DFT results

crystal, symmetry, method, calculated band gap including spin-orbit coupling [eV], experiment
BiPdIn2S6, "P21/m, #11", HSE06 hybrid DFT, 0.00, -
PtCuZn2, "P4/mmm, #123", r2SCAN meta-GGA, 0.00, -
BaPdAgSn2, "I-4m2, #119", r2SCAN meta-GGA, 0.00, -
Sr2AuZn7, "P-4m2, #115", r2SCAN meta-GGA, 0.00, -
LaIr2GeP, "P4/nmm, #129", HSE06 hybrid DFT, 0.00, -
Pd5Te, "C2/m, #12", r2SCAN meta-GGA, 0.00, "Pd5Te (phase not stated): band gap = 0 eV (a metal, no gap)"
Ti3Mo3Sb2, "R32, #155", r2SCAN meta-GGA, 0.00, -
AuF, P21/m, r2SCAN+rVV10, 0.00, -
CuAu6Al, I4/mmm, r2SCAN meta-GGA, 0.00, -
Ca8CuAu2, "Cm, #8", r2SCAN meta-GGA, 0.00, -
Ba4PbTeBr2, "P2/m, #10", r2SCAN+rVV10, 0.00, -
Y6Ni2Pt, Immm, r2SCAN meta-GGA, 0.00, -
HfNbN, "P3m1, #156", r2SCAN meta-GGA, 0.00, -
TaCoAu, "I4mm, #107", r2SCAN meta-GGA, 0.00, -
Zn6Ga8Sn, R-3, r2SCAN meta-GGA, 0.00, -
YScTeS, "R3m, #160", HSE06 hybrid DFT, 0.00, -